Within r2SCAN meta-GGA, Fe3Ir [P4/mmm] is found to have a density of states within about 0.2 eV of the Fermi energy of 0.364 states/eV per atom, a Fermi velocity averaged over the Fermi surface of 4.690 10⁵ m/s, a spin polarization near the Fermi level of -19.37 %, a Hill shear modulus of 103.8 GPa, an E$_{Hill}$ of 268.7 GPa and a c$_{11}$ of 369.2 GPa.
Within DFT-LDA, HfWSe$_{4}$ [P2/m] is found to have a density of states within about 0.2 eV of the Fermi energy of 0.531 states/eV per atom.
Within HSE06 hybrid DFT, zinc-blende MoN is found to have a density of states within about 0.2 eV of the Fermi energy of 0.793 states/eV per atom.
SrNiCuSi [P6$_{3}$mc] (under uniaxial strain of +1.6% in the [11-20] direction, other dimensions fixed) was studied in DFT (PBEsol), where its density of states within about 0.2 eV of the Fermi energy equals 0.457 states/eV per atom, its strain-induced change in total energy equals 2.483 meV/atom and its stress along the uniaxial loading direction (positive for tension) equals 2.769 GPa.
Within SCAN, β-ZrSi (uniaxially strained by +1.5% along [100]) is found to have a density of states within about 0.2 eV of the Fermi energy of 0.256 states/eV per atom and a Fermi velocity averaged over the Fermi surface of 4.926 10⁵ m/s.
Sr$_{2}$PdLiAs$_{2}$ [P-6m2] (uniaxially strained by -1% along [010]) was studied in r2SCAN meta-GGA, where its density of states within about 0.2 eV of the Fermi energy equals 0.440 states/eV per atom, its strain-induced change in total energy equals 0.861 meV/atom and its stress along the uniaxial loading direction (positive for tension) equals -1.076 GPa.
Sc4Ge2N [I4/mmm] was studied in PBEsol+SOC, where its density of states within about 0.2 eV of the Fermi energy equals 0.861 states/eV per atom.
Within MVS, Hf$_{2}$AuAs$_{4}$ [P-4m2] is found to have a density of states within about 0.2 eV of the Fermi energy of 0.144 states/eV per atom.
Within r2SCAN meta-GGA, ZrNbGa [I4/mmm] (+3% uniaxial strain along [110]) is found to have a density of states within about 0.2 eV of the Fermi energy of 0.840 states/eV per atom, a strain-induced change in total energy of 12.22 meV/atom and a stress along the uniaxial loading direction (positive for tension) of 7.034 GPa.
Within N12, BaMgAgGa [R3m] is found to have a density of states within about 0.2 eV of the Fermi energy of 0.723 states/eV per atom and a Fermi velocity averaged over the Fermi surface of 3.495 10⁵ m/s.
Within r2SCAN+D3(BJ), 1T-NbS$_{2}$ [P-3m1] (pressurized to 1 GPa) is found to have a density of states within about 0.2 eV of the Fermi energy of 0.592 states/eV per atom and a Fermi velocity averaged over the Fermi surface of 4.560 10⁵ m/s.
V$_{2}$RhNi [P4/mmm] was studied in SCAN+rVV10, where its density of states within about 0.2 eV of the Fermi energy equals 1.076 states/eV per atom and its Fermi velocity averaged over the Fermi surface equals 3.372 10⁵ m/s.
Within DFT-LDA, Ni4Al [I4/m] is found to have a density of states within about 0.2 eV of the Fermi energy of 1.359 states/eV per atom.
Within HSE06+D3(BJ), Ti$_{2}$ZrSe$_{4}$Te$_{2}$ [P-3m1] is found to have a density of states within about 0.2 eV of the Fermi energy of 0.146 states/eV per atom.
In5Sn2 [C2/m] was studied in GAM (remark: doubtful), where its density of states within about 0.2 eV of the Fermi energy equals 0.470 states/eV per atom.
Within r2SCAN-L, BaScB$_{2}$O$_{6}$ [R-3] (uniaxially strained by +2% along [1-100]) is found to have a density of states within about 0.2 eV of the Fermi energy of 0.514 states/eV per atom.
Within vdW-DF-cx, Au$_{4}$Ag$_{4}$Sn [I4/mmm] is found to have a density of states within about 0.2 eV of the Fermi energy of 0.278 states/eV per atom.
Co3Pt7 [C2/m] was studied in r2SCAN-L, where its density of states within about 0.2 eV of the Fermi energy equals 1.022 states/eV per atom, its spin polarization near the Fermi level equals -33.60 % and its maximum spin magnetic moment on a single atom equals 1.988 Bohr magnetons.
Sc2Pd3Ag [P4mm] (+2% biaxial strain in the (001) plane, other dimensions held) was studied in DFT-LDA, where its density of states within about 0.2 eV of the Fermi energy equals 0.595 states/eV per atom.
Within r2SCAN meta-GGA, CdSe [Fm-3m] (uniaxially strained by +1.5% along [001]) is found to have a density of states within about 0.2 eV of the Fermi energy of 0.164 states/eV per atom, a Fermi velocity averaged over the Fermi surface of 3.107 10⁵ m/s, a strain-induced change in total energy of 1.282 meV/atom and a stress along the uniaxial loading direction (positive for tension) of 1.307 GPa.
hexagonal WC [P-6m2] (+3% uniaxial strain along [11-20]) was studied in DFT (PBEsol), where its density of states within about 0.2 eV of the Fermi energy equals 0.153 states/eV per atom, its Fermi velocity averaged over the Fermi surface equals 5.248 10⁵ m/s, its strain-induced change in total energy equals 16.09 meV/atom and its stress along the uniaxial loading direction (positive for tension) equals 17.03 GPa.
Within rVV10, InTe2 [P-3m1] is found to have a density of states within about 0.2 eV of the Fermi energy of 0.621 states/eV per atom, a Fermi velocity averaged over the Fermi surface of 7.243 10⁵ m/s and an E − E(Cmcm) of 38.79 meV/atom.
Within HSEsol, Co2MgSi [Fm-3m] is found to have a density of states within about 0.2 eV of the Fermi energy of 0.200 states/eV per atom, a Fermi velocity averaged over the Fermi surface of 4.045 10⁵ m/s, a Hill shear modulus of 139.2 GPa, an E$_{Hill}$ of 340.2 GPa, a c$_{11}$ of 384.4 GPa and a c$_{12}$ of 113.7 GPa.
Within TM, CoPdS$_{3}$ [R3c] is found to have a density of states within about 0.2 eV of the Fermi energy of 0.630 states/eV per atom.